DFT results

Q: What does DFT-r2SCAN give for Co5Ga3Ge2 in Cmcm?
A: The V/N is 13 Å^3/atom.

Task: estimate the DFT-r2SCAN result for Sc2ZrSi2 in P4/mbm.
Answer: V/N 19 Å^3/atom

Q: What does r²SCAN+rVV10 give for KI4 in P1?
A: The V/N is 45 Å^3/atom.

Task: estimate the r²SCAN+U result for BaNpTcO6 in P312.
Answer: V/N 16 Å^3/atom

Q: What does DFT-r2SCAN give for BaHfZn4 in P6/mmm?
A: The V/N is 22 Å^3/atom.

Q: What does DFT-r2SCAN give for Mg8Au6Al in R-3?
A: The V/N is 20 Å^3/atom.

Q: What does DFT-r2SCAN give for Rb2Fe2US4 in C2/m?
A: The V/N is 24 Å^3/atom.

Task: estimate the r²SCAN+U result for RbCeZn2Cl8 in R-3.
Answer: V/N 29 Å^3/atom

Q: What does r²SCAN+rVV10 give for Cs2LiInP2 in Ibam?
A: The V/N is 29 Å^3/atom.

Task: estimate the DFT-r2SCAN result for ScAl2Ge in I4/mmm.
Answer: V/N 17 Å^3/atom

Q: What does DFT-r2SCAN give for Hf3PdAl3Si2 in P-62m?
A: The V/N is 16 Å^3/atom.

Task: estimate the r²SCAN+rVV10 result for TlPuI4 in C2/m.
Answer: V/N 44 Å^3/atom

Task: estimate the DFT-r2SCAN result for AgAu6Sn in P-6m2.
Answer: V/N 18 Å^3/atom

Q: What does DFT-r2SCAN give for Mg2AgGe2 in P4/mbm?
A: The V/N is 19 Å^3/atom.

Task: estimate the DFT-r2SCAN result for Cs2TlGaF6 in Fm-3m.
Answer: V/N 19 Å^3/atom

Q: What does DFT-r2SCAN give for RbCaP3O9 in P-6c2?
A: The V/N is 16 Å^3/atom.

Task: estimate the DFT-r2SCAN result for Sr2NiIrIn4 in Amm2.
Answer: V/N 24 Å^3/atom

Task: estimate the DFT-r2SCAN result for Sr2BiScO6 in P2_1/c.
Answer: V/N 14 Å^3/atom

Task: estimate the DFT-r2SCAN result for PdAg2Zn in P4/mmm.
Answer: V/N 16 Å^3/atom

Task: estimate the DFT-r2SCAN result for PrNi4B in P6/mmm.
Answer: V/N 13 Å^3/atom

Q: What does DFT-r2SCAN give for Ba2TaNbO6 in Fm-3m?
A: The V/N is 14 Å^3/atom.

Task: estimate the DFT-r2SCAN result for NaMnHfS4 in Cm.
Answer: V/N 22 Å^3/atom

Q: What does DFT-r2SCAN give for Au3Al2 in Pnma?
A: The V/N is 18 Å^3/atom.

Task: estimate the r²SCAN+rVV10 result for Ag2PbSeS in I4cm.
Answer: V/N 24 Å^3/atom

Q: What does r²SCAN+rVV10 give for K11Cd2Sb5 in P-1?
A: The V/N is 38 Å^3/atom.

Task: estimate the r²SCAN+rVV10 result for CsRbTl2Br8 in I-4.
Answer: V/N 39 Å^3/atom

Task: estimate the r²SCAN+rVV10 result for NaAg2SnF8 in P2/m.
Answer: V/N 15 Å^3/atom

Task: estimate the r²SCAN+rVV10 result for C21H14N2O3 in P-1.
Answer: V/N 9 Å^3/atom

Task: estimate the DFT-r2SCAN result for ScRh2Zn in P4/mmm.
Answer: V/N 15 Å^3/atom

Q: What does DFT-r2SCAN give for Ir2CrAl in I4/mmm?
A: The V/N is 14 Å^3/atom.

Q: What does DFT-r2SCAN give for Hf2Ni3Si4 in Cmce?
A: The V/N is 13 Å^3/atom.

Q: What does DFT-r2SCAN give for CoNi3Cu in R3m?
A: The V/N is 11 Å^3/atom.